Simulation summary

At the PET-OMAD-S (machine-learned potential) level, a neutral As vacancy (site 2 of 2) in Y8SiAs4S3 (R-3m) (32-atom cell, from the pure elements) shows a defect formation energy of 3.8 eV. According to GGA-PBEsol, a neutral platinum self-interstitial (Ptᵢ) in Pt₂NiCuAl₆ (P3m1, No. 156) (30-atom cell, from the pure elements) has a defect formation energy of -1.7 eV. According to HSE, a neutral Se-on-Ga antisite in Y4GaTeSe2 (P2/m) (32-atom cell, from the pure elements) (remark: doubtful: it includes the strain energy of another functional's geometry) has a defect formation energy of -2.5 eV. According to r2SCAN+SOC, a neutral chromium vacancy defect (Vac(Cr)) in Mo₃Cr (Pm-3n, No. 223) (32-atom cell, Mo-rich) has a defect formation energy of 3.4 eV. According to r²SCAN, a neutral niobium vacancy defect (Vac(Nb)) (site 2 of 5) in TiNb₁₄Al (P4/mmm, No. 123) (32-atom cell, from the pure elements) has a defect formation energy of 2.0 eV. According to r²SCAN, a neutral copper interstitial defect (Cuᵢ) in Cd₃Hg₃S₂Te₄ (Pm, No. 6) (24-atom cell, from the pure elements) has a defect formation energy of 1.1 eV. According to GGA-PBEsol, a neutral Mo vacancy (site 2 of 4) in Mo4C3 (R3m) (28-atom cell, Mo-rich) has a defect formation energy of 2.5 eV. According to HSE, a neutral carbon interstitial defect (Cᵢ) in Fe₆ZnInN₂ (Fm-3m, No. 225) (40-atom cell, from the pure elements) (remark: doubtful: it includes the strain energy of another functional's geometry) has a defect formation energy of 3.9 eV. At the SevenNet-l3i5 (machine-learned potential) level, a neutral hydrogen interstitial defect (Hᵢ) in SrMgAg₅ (I-4m2, No. 119) (28-atom cell, from the pure elements) shows a defect formation energy of 0.3 eV. At the HSE level, a neutral Sc-on-Y antisite in Y2Sc2BBr5 (C2/m) (30-atom cell, from the pure elements) (remark: doubtful: it includes the strain energy of another functional's geometry) shows a defect formation energy of 0.2 eV. According to GGA-PBEsol, a neutral palladium vacancy defect (Vac(Pd)) (site 4 of 4) in Ca₃MgPd₈ (Cm, No. 8) (36-atom cell, from the pure elements) has a defect formation energy of 1.8 eV. At the HSE level, a neutral scandium-on-yttrium antisite (Sc(Y)) (site 4 of 4) in Y₆ScAlN₈ (P2/m, No. 10) (32-atom cell, from the pure elements) (remark: doubtful: it includes the strain energy of another functional's geometry) shows a defect formation energy of -0.2 eV. According to HSE, a neutral oxygen vacancy defect (Vac(O)) in FrSbO₃ (P-1, No. 2) (30-atom cell, from the pure elements) has a defect formation energy of 3.5 eV. At the HSE level, a neutral oxygen interstitial defect (Oᵢ) in Pt₅Zn₆ (Immm, No. 71) (33-atom cell, Zn-rich) (remark: doubtful: it includes the strain energy of another functional's geometry) shows a defect formation energy of 0.1 eV. At the PET-OMat-S (machine-learned potential) level, a neutral Ga interstitial in In2GaAlTe4 (I-42m) (32-atom cell, from the pure elements) shows a defect formation energy of 0.5 eV. At the PET-OMAD-S (machine-learned potential) level, a neutral lithium interstitial defect (Liᵢ) in WO₃ (P-42₁m, No. 113) (32-atom cell, W-rich) shows a defect formation energy of -2.5 eV.